We ran DFT (r2SCAN) on the Ga–In complex (Ga(Sn)–In(Sn)) in rutile stannic oxide (lowest-energy configuration for each charge state) (remark: not checked against measurements) and found that its relaxation volume ΔV_rel of the -1 charge state, Fermi energy at the valence band edge is 0.3 Å³ and its relaxation volume ΔV_rel of the -1 charge state, Fermi energy at the conduction band edge is -8.2 Å³.

When C at an interstitial site (C(i)) in HfN (hafnium mononitride) [Fm-3m, no. 225] (most stable configuration, C on the site of a displaced N atom, 6 Hf and 1 N neighboring C, host N left off lattice positions) is calculated with DFT (r2SCAN) (remark: rough, from a coarse k-mesh), the V_rel is 14.4 Å³.

When the N–vacancy complex (N(i)–V(Si)) in LaSi2 (lanthanum disilicide) [I41/amd, no. 141] (in a hole beside the vacant site) is calculated with DFT (r2SCAN), the relaxation volume in a 216-site supercell is 5.1 Å³, the nearest defect atom–Si distance is 1.75 Å, the separation between the N defect and the vacancy center is 2.61 Å and the QTAIM charge of the N defect atom is -1.92 e.

When C on O's site next to C on O's site in HfZrO4 [Pc] (an ordered alloy, in its lowest form at each charge) is calculated with hybrid DFT (HSE06) (remark: not checked against measurements), the relaxation volume ΔV_rel of the -2 charge state, Fermi energy at the valence band edge is 6.8 Å³, the relaxation volume ΔV_rel of the -2 charge state, Fermi energy at the conduction band edge is 3.3 Å³, the strain derivative of the defect formation energy, dE_f/dε, for biaxial tension in the (001) plane, q = -2, E_F at the VBM is -18 meV/% and the strain derivative of the defect formation energy under uniaxial tension along [100], charge state -2, Fermi level at the VBM is -42 meV/%.